Calculated properties

Compound, Space group, Case, Method, Remark, Result
tetragonal Ti-Ni compound TiNi4, "I4/m, #87", "(110) slab, 7.9 Å thick", r²SCAN+rVV10, -, density of electronic states g(E) within roughly 0.2 eV on either side of the Fermi level 0.969 states/eV per atom
Ta2NbWC2, P3m1, "(11-20) surface, 7.7 Å film", vdW-DF3-opt2, -, density of electronic states g(E) within roughly 0.2 eV on either side of the Fermi level 0.713 states/eV per atom
hexagonal ordered ZrSb0.5P0.5, "P63/mmc, #194", "(11-20) slab, 3.8 Å thick", r²SCAN, -, density of electronic states g(E) within roughly 0.2 eV on either side of the Fermi level 0.477 states/eV per atom
Rh3Pt, P4/mmm, "(110) surface, 3.8 Å film", TASK, doubtful, density of electronic states g(E) within roughly 0.2 eV on either side of the Fermi level 1.991 states/eV per atom
V7Pt, I4/mmm, "(100) surface, 10.5 Å film", HSE, -, density of electronic states g(E) within roughly 0.2 eV on either side of the Fermi level 0.600 states/eV per atom
BaSr3Zn2, P4mm, "(110) surface, 11.1 Å film", r²SCAN, doubtful, density of electronic states g(E) within roughly 0.2 eV on either side of the Fermi level 1.043 states/eV per atom
MnNi3Ga, -, "(110) film, about 8 Å thick (on the ordered crystal's own axes)", GGA-PBEsol, -, density of electronic states g(E) within roughly 0.2 eV on either side of the Fermi level 0.888 states/eV per atom; spin polarization near EF -6.98 %; maximum local spin moment 3.489 μB
Sc-Ag-Zn compound ScAg8Zn2, -, "(110)-oriented slab, slab thickness of about 8 Å, indexed in the ordered cell, Ag atoms nearest the surface replaced with Cd", GGA-PBEsol, -, density of electronic states g(E) within roughly 0.2 eV on either side of the Fermi level 0.454 states/eV per atom
tetragonal Sr2Fe2OSe2F2, "I4/mmm, #139", "(100) slab, 8.0 Å thick", HSEsol, "doubtful: the run may have ended in a false, metastable or unconverged electronic or spin state", density of electronic states g(E) within roughly 0.2 eV on either side of the Fermi level 0.108 states/eV per atom; spin polarization near EF 50.20 %; maximum local spin moment 3.370 μB
orthorhombic Ta-Rh compound TaRh2, "Cmmm, #65", "(010) slab, 17.9 Å thick", optB88-vdW, -, density of electronic states g(E) within roughly 0.2 eV on either side of the Fermi level 0.591 states/eV per atom
trigonal V4Au2CN, "P-3m1, #164", -, GGA-PBEsol, -, density of electronic states g(E) within roughly 0.2 eV on either side of the Fermi level 0.601 states/eV per atom; G_VRH 99.16 GPa; isotropic Young's modulus in the Voigt–Reuss–Hill (VRH) scheme 258.6 GPa; single-crystal elastic constant C11 368.8 GPa; single-crystal elastic constant C12 140.3 GPa; single-crystal elastic constant C13 148.5 GPa
orthorhombic W-Pt compound WPt3, "Pmmn, #59", "(100) slab, 4.5 Å thick", HSE, -, density of electronic states g(E) within roughly 0.2 eV on either side of the Fermi level 0.505 states/eV per atom
AuAg, Imma, "(001) surface, 10.1 Å film", GGA-PBEsol, doubtful, density of electronic states g(E) within roughly 0.2 eV on either side of the Fermi level 0.254 states/eV per atom
tetragonal Co-Cu-Al compound Co3CuAl4, "P4/mmm, #123", "(110) slab, 4.0 Å thick", r²SCAN, -, density of electronic states g(E) within roughly 0.2 eV on either side of the Fermi level 0.891 states/eV per atom
rhombohedral Co-Ni-Cu compound CoNiCu3, "R3m, #160", "(11-20) slab, 3.7 Å thick", AM05, -, density of electronic states g(E) within roughly 0.2 eV on either side of the Fermi level 1.039 states/eV per atom; spin polarization near EF -61.07 %; maximum local spin moment 1.956 μB
titanium palladium phosphide TiPdP, -, "(001)-oriented slab, slab thickness of about 11 Å, indexed in the ordered cell, Ti atoms nearest the surface replaced with Hf", GGA-PBEsol, -, density of electronic states g(E) within roughly 0.2 eV on either side of the Fermi level 0.701 states/eV per atom
orthorhombic iron cobalt germanide FeCo3Ge, "Cmcm, #63", "(010) slab, 14.1 Å thick", GGA-PBEsol, doubtful, density of electronic states g(E) within roughly 0.2 eV on either side of the Fermi level 0.712 states/eV per atom
HfFeRhAl, -, "(110) film, about 9 Å thick, with Ga for the outermost Al", HSE12, -, density of electronic states g(E) within roughly 0.2 eV on either side of the Fermi level 0.210 states/eV per atom; spin polarization near EF 39.35 %; maximum local spin moment 2.663 μB
tetragonal Mg-Zr compound MgZr, "P4/nmm, #129", "(110) slab, 10.8 Å thick", HSE, -, density of electronic states g(E) within roughly 0.2 eV on either side of the Fermi level 0.847 states/eV per atom
monoclinic Rh-Cu compound RhCu5, "C2/m, #12", -, r²SCAN, -, density of electronic states g(E) within roughly 0.2 eV on either side of the Fermi level 0.453 states/eV per atom
Ta4Ru, I4/m, "(100) surface, 10.8 Å film", HSE12s, -, density of electronic states g(E) within roughly 0.2 eV on either side of the Fermi level 0.500 states/eV per atom
tetragonal U-Ni-Sn compound U2Ni2Sn, "P4/mbm, #127", "(100) slab, 10.0 Å thick", BEEF-vdW, -, density of electronic states g(E) within roughly 0.2 eV on either side of the Fermi level 1.753 states/eV per atom; spin polarization near EF 44.85 %; maximum local spin moment 1.772 μB
rhombohedral Sc-Ag-In-Al compound Sc4Ag2InAl, "R-3m, #166", -, LDA, -, density of electronic states g(E) within roughly 0.2 eV on either side of the Fermi level 0.892 states/eV per atom
orthorhombic ruthenium diboride, -, -, r²SCAN, -, density of electronic states g(E) within roughly 0.2 eV on either side of the Fermi level 0.191 states/eV per atom
tetragonal Mg-La-Pd-Al compound MgLaPd2Al, "P4/nmm, #129", -, MVS, -, density of electronic states g(E) within roughly 0.2 eV on either side of the Fermi level 0.619 states/eV per atom
orthorhombic Mg-Ga-Al compound Mg3Ga2Al, "Ibam, #72", "(010) slab, 14.2 Å thick", HSE, doubtful, density of electronic states g(E) within roughly 0.2 eV on either side of the Fermi level 0.262 states/eV per atom
orthorhombic Sc2SiSe, "Cmcm, #63", -, LDA, -, density of electronic states g(E) within roughly 0.2 eV on either side of the Fermi level 0.488 states/eV per atom
NbV4Fe5, P4/mmm, "(110) surface, 7.9 Å film", r²SCAN, doubtful, density of electronic states g(E) within roughly 0.2 eV on either side of the Fermi level 0.969 states/eV per atom; spin polarization near EF -15.04 %; maximum local spin moment 2.722 μB
tetragonal Zr-Fe-Cu compound Zr3Fe2Cu, "P4/mmm, #123", "(110) slab, 4.4 Å thick", GGA-PBEsol, doubtful, density of electronic states g(E) within roughly 0.2 eV on either side of the Fermi level 0.924 states/eV per atom
trigonal samarium oxysulfide, "P-3m1, #164", "(10-11) slab, 8.9 Å thick", GGA-PBEsol, -, density of electronic states g(E) within roughly 0.2 eV on either side of the Fermi level 3.051 states/eV per atom; spin polarization near EF 100 %; maximum local spin moment 4.989 μB
La-Ag-Cu compound LaAgCu, -, "(110)-oriented slab, thickness: approx. 8 Å, indexing: ordered cell", GGA-PBEsol, -, density of electronic states g(E) within roughly 0.2 eV on either side of the Fermi level 0.776 states/eV per atom
orthorhombic dicalcium cuprate, "Immm, #71", "(100) slab, 8.1 Å thick", LDA, -, density of electronic states g(E) within roughly 0.2 eV on either side of the Fermi level 0.230 states/eV per atom